According to r2SCAN+U, MgPaPuO6 (P-31c, #163) has a local magnetic moment on Pu of 2.77 Bohr magnetons and a local magnetic moment on O of -0.03 Bohr magnetons.
According to DFT-r2SCAN, Fe2Pd6Au (C2/m, #12) has a local magnetic moment on Fe of 3.53 Bohr magnetons and a local magnetic moment on Au of 0.06 Bohr magnetons.
At the DFT-r2SCAN level, Fe2RhSi (F-43m, #216) shows a local magnetic moment on Rh of 0.36 Bohr magnetons and a local magnetic moment on Si of -0.06 Bohr magnetons.
At the r2SCAN+rVV10 level, CrTe2F (R-3m) shows a local magnetic moment on Cr of 3.12 Bohr magnetons and a local magnetic moment on Te of -0.08 Bohr magnetons.
At the r2SCAN+U level, FrAmW2O8 (P-1, #2) shows a local magnetic moment on Am of 5.44 Bohr magnetons.
According to DFT-r2SCAN, VFe3Pt12 (P4/mmm) has a local magnetic moment on V of 1.45 Bohr magnetons.
At the r2SCAN+rVV10 level, CsPdPaSe3 (P2_1/m, #11) shows a local magnetic moment on Pa of 0.11 Bohr magnetons.
At the DFT-r2SCAN level, Zr3Co2Zn9 (Immm, #71) shows a local magnetic moment on Co of 1.41 Bohr magnetons.
At the r2SCAN+U level, Pu7PBr12 (R-3, #148) shows a local magnetic moment on P of -0.15 Bohr magnetons.
At the DFT-r2SCAN level, Cs3Cu2HgF9 (P-3m1, #164) shows a local magnetic moment on Cu of 0.76 Bohr magnetons.
According to DFT-r2SCAN, Mn2Ni2GeSi (Pmc2_1, #26) has a local magnetic moment on Ge of -0.11 Bohr magnetons and a local magnetic moment on Si of -0.11 Bohr magnetons.
At the r2SCAN+U level, Ce6PuO12 (R-3, #148) shows a local magnetic moment on Ce of 0.64 Bohr magnetons and a local magnetic moment on Pu of 3.56 Bohr magnetons.
At the DFT-r2SCAN level, Cu2TaF8 (P-3m1) shows a local magnetic moment on Cu of 0.42 Bohr magnetons.
According to r2SCAN+U, Ag2CuCoF6 (P2_1/c, #14) has a local magnetic moment on Cu of -0.75 Bohr magnetons and a local magnetic moment on Co of 2.60 Bohr magnetons.
According to DFT-r2SCAN, HfTi3Ni2 (Cmcm) has a local magnetic moment on Hf of -0.12 Bohr magnetons and a local magnetic moment on Ni of -0.06 Bohr magnetons.
According to DFT-r2SCAN, Co4InS8 (F-43m) has a local magnetic moment on Co of 0.10 Bohr magnetons.